First-principles data

Crystal	System	Theory	Remark	(+1/-1) charge transition level above the a-Si₃N₄ VBM [eV]
a Si dangling bond (backed by three N) near the interface of SiO2 on Si3N4	6.8 Å into the amorphous Si3N4 from interface 1	HISS	one site in one model; a lower state of another sort isn't counted; the same calculation in HSE06 missed its lab check	4.06